sinoite (Si₂N₂O), substitutional Co on the Si site (Co(Si)), Q = +1, S = 3, ~C1
functional: PBEsol on HSE06 geometries
remark: not a gapped ground state in this method
net spin on all the Co atoms: 2.94 electrons
net spin on all the N atoms: 2.32 electrons
net spin on all the O atoms: 0.60 electrons
net spin on all the Si atoms: 0.14 electrons